According to GW (G0W0@r²SCAN), AgMgGaSe3 in C2221 (start: r²SCAN) has a computed Eg of 2.34 eV. According to r²SCAN+rVV10, a (111)-oriented surface of antiperovskite Sc3InN in Pm-3m has a work function φ of 4.30 eV. According to r²SCAN, a neutral O vacancy in Ba2LaTaO6 in C2/m has a net moment change per monovacancy (ΔM_vac) of 0.00 μ_B. At the HSE level, Ag2CdGeTe3Se in Cm shows a computed Eg of 0.63 eV. According to r²SCAN, Sr4Ca11AgO16 in I4/mmm has a volume per atom of 14.7 Å^3/atom. At the r²SCAN level, Rb2CaH4 in I4/mmm shows a r2SCAN electronic dielectric constant of 2.79. At the r²SCAN level, Sr8PbY3Cu8Nb4O32 in Immm shows a heat of formation of -2.48 eV/atom. At the r²SCAN level, the (110) surface of Sc16RhAl47 in I4/mmm shows an E_surf of 1.47 J/m². According to HSE06+D3, SrCaPb in Pnma has a computed Eg of 0.53 eV. At the r²SCAN+U level, TbVO3 in Pnma (remark: 4f levels left out) shows a computed Eg of 1.41 eV. According to r²SCAN, DyPdSn in Pnma (remark: 4f levels left out) has a computed Eg of 0.00 eV. At the r²SCAN+rVV10 level, the (100) surface of spinel ZnGa2O4 in Fd-3m shows an E_surf of 1.60 J/m². At the r²SCAN level, a (0001)-oriented surface of NaNbO2 in P63/mmc shows an E_surf of 1.16 J/m². At the HSE level, Cd3BeTe4 in P-43m shows a heat of formation of -0.53 eV/atom. At the r²SCAN level, ordered Ga0.5Al0.5Sb in I-42d shows a volume per atom of 29.1 Å^3/atom. At the r²SCAN+rVV10 level, ordered Mg0.75Cd0.25O in P-43m shows a magnetic moment per atom of 0.00 μB/atom. According to r²SCAN, Tm5Si3C in P63/mcm has a theoretical density of 8.33 g/cm³, a ΔE vs. competing phases of 33 meV per atom and a density of states at the Fermi energy of 0.66 per eV per atom. According to r²SCAN, SrCu4Si in Cmmm has a volume per atom of 15.7 Å^3/atom. According to r²SCAN, Zr16SiAs15 in Im-3m has a magnetic moment per atom of 0.00 μB/atom. At the r²SCAN+U level, the point defect V_O⁰ in Sc3CrO6 in R-3 shows a net moment change per monovacancy (ΔM_vac) of 0.00 μ_B. At the r²SCAN+rVV10 level, CuNiS2 in Cmc21 shows a volume per atom of 16.1 Å^3/atom. At the the study of a defect in DD-RSH-CAM (with r²SCAN+rVV10's lattice and size correction) level, the point defect Bi_i in Sr5Bi3N in I4/mcm shows a depth of the defect donor level below the conduction band edge (DD-RSH-CAM functional) of 0.30 eV, an EA − E_VBM of the defect (DD-RSH-CAM) of 0.92 eV and a DD-RSH-CAM depth of the defect's deepest level from the nearer band edge of 0.30 eV. At the r²SCAN+rVV10 level, Zr3Pt3Sb4 in I-43d shows a rigidity modulus of 57 GPa and an E-modulus of 150 GPa. At the r²SCAN level, a (041)-oriented surface of Zr3ZnGa3 in Cmcm shows an E_surf of 1.74 J/m². At the r²SCAN level, half-Heusler ScAuSn in F-43m shows a theoretical density of 8.87 g/cm³, a ΔE vs. competing phases of -167 meV per atom and an E_coh of 4.42 eV/atom. At the r²SCAN level, a dilute Nb impurity in hexagonal tungsten monocarbide shows a solution energy of Nb on the W site of -0.36 eV, an E_sol(Nb_W) at the solubility limit of 0.93 eV, a Nb_W defect relaxation volume ΔV_rel of 2.0 Å3 and a solute–vacancy binding energy of Nb substituting for W of 0.39 eV. According to a hydrogen-like model (on r²SCAN+rVV10's band mass), P on S's site in 2H-WS2 in P63/mmc (remark: a hydrogen-like estimate) has an energy of the defect's acceptor level (E_VBM = 0) of 0.09 eV and a min(ET − EV, EC − ET) for the deepest defect level of 0.09 eV. At the r²SCAN level, Ba2Zn2(AsO4)2(TeO3) in P21/c shows a heat of formation of -1.97 eV/atom. At the r²SCAN+rVV10 level, a (010)-oriented surface of Cu2CdGeSe3S in Cm shows an E_surf of 0.64 J/m². According to LDA, LaZnGa in P63/mmc (compare: structure) has a V_LDA of 21.70 Å^3/atom and an E_f (LDA) of -0.519 eV/atom. According to DD-r²SCANH with spin-orbit coupling, Hf2TiO6 in P42/mnm has a computed Eg of 4.85 eV. At the the study of adsorption in HSE06 (starting from r²SCAN's structures) level, the (131) surface of TiTa5C6 in C2/m shows a HSE06 adsorption energy of O of -0.027 eV.